DFT results

[MS-B86bl] BaSiSr [F-43m]: electron effective mass m* = 1.13 m_0
[PET-OMat-S (machine-learned potential)] Al3CePd [I4mm]: ΔHf = -0.66 eV/atom
[HSE06 hybrid DFT] Be2MgZnGe4N8 [Pm]: theoretical band-gap energy = 3.10 eV
[r2SCAN meta-GGA] Al3Mo2Zn9 [P-3m1]: density of states within about 0.4 eV of the Fermi energy = 0.261 states/eV per atom
[HSE06 hybrid DFT] Sn3Ti5 [P6_3/mcm], Y_Ti (15-fold site), 1 in 20: density of states within about 0.4 eV of the Fermi energy = 0.509 states/eV per atom
[PET-OMat-S (machine-learned potential)] Al2N8Zn3Zr3 [Cm], neutral v_Zr (site 2 of 2), 32-atom cell, from the pure elements: formation energy = 9.33 eV
[HISS] CaPS3 [R-3], nanosheet, 3 layers: electron effective mass m* = 0.57 m_0
[DFT (PBEsol)] (100)-oriented Mg2SiSnSr surface [I4mm], 6.9 Å film: density of states within about 0.2 eV of the Fermi energy = 0.579 states/eV per atom
[HSE06 hybrid DFT] Ni3Ti-type Pt3Ti, Na_Pt (site 1 of 2), 2.78% Na (remark: doubtful: the average over energy may be far from the value at the Fermi level itself, and can even change the other way): density of states within about 0.4 eV of the Fermi energy = 0.263 states/eV per atom
[r²SCAN+SOC] Br5ClRb2W [I4mm], Se_Br (site 1 of 2), 1 in 20: density of states within about 0.4 eV of the Fermi energy = 0.586 states/eV per atom
[DD-RSH-CAM] NiO3Si [C2/c], neutral v_O (site 1 of 3), 40-atom cell (remark: doubtful: the run may have ended in a false, metastable or unconverged electronic or spin state): theoretical largest Eg near the Fermi energy = 5.494 eV, theoretical highest occupied to lowest unoccupied eigenvalue gap = 5.494 eV, net spin magnetic moment per cell = 14 Bohr magnetons
[MACE-MPA-0 (machine-learned potential)] V3PtRh4 [Amm2]: bulk modulus B = 220 GPa
[HSE12] CdLi2S2SeSiTe [P1] (remark: doubtful: it includes the strain energy of another functional's geometry): enthalpy of mixing ΔH_mix from the Cm end members Li2CdSiSe3Te and Li2CdSiS3Te = -2.262 meV/atom
[DFT (PBEsol)] Zr4PtGa [P4/mcc], (101) surface, 6.3 Å film: specific surface energy = 1.89 J m⁻²
[r2SCAN meta-GGA] GaIr7 [Fm-3m]: density of states within about 0.4 eV of the Fermi energy = 0.769 states/eV per atom
[r2SCAN meta-GGA] Ag2ZnI4 [Pmn21], Ga substituting for Zn, 1 in 4: theoretical largest Eg near the Fermi energy = 1.079 eV, theoretical highest occupied to lowest unoccupied eigenvalue gap = 0.450 eV
[HSE06 hybrid DFT] (11-20)-oriented Rh3SbZn2 surface [P-3m1], 8.7 Å film: work function Φ = 4.79 eV
[r²SCAN+D3(BJ)] (100)-oriented Ca2S4Sn surface [Pbam], 17.6 Å film: specific surface energy = 1.09 J m⁻²
[PET-OMat-S (machine-learned potential)] AgLiSc2Se4 [Ima2]: atomic volume = 21.7 A^3/atom
[HSE06 hybrid DFT] α-cristobalite O2Si [P4_12_12], Cd_Si, 1 in 8 (remark: doubtful: the cell isn't fully relaxed): substitutional energy = 10.95 eV
[r2SCAN meta-GGA] Ba4F4Ir3RhSb4 [I-42m]: ΔHf = -1.99 eV/atom
[optB88-vdW] fluorite-type NiSi2, Na_Ni, 1 in 8 (remark: doubtful: it includes the strain energy of another functional's geometry): substitutional energy = 3.99 eV
[optB88-vdW] (10-10)-oriented Hf2N3V surface [P-3m1], 10.8 Å film (remark: doubtful): density of states within about 0.2 eV of the Fermi energy = 0.465 states/eV per atom
[DFT (PBEsol)] Cd5S3Se2 [Immm], P substituting for S (site 1 of 2), 1 in 9 (remark: doubtful: it relaxed to a cell whose proportions differ from the given one's by over 8%): substitutional energy = 2.01 eV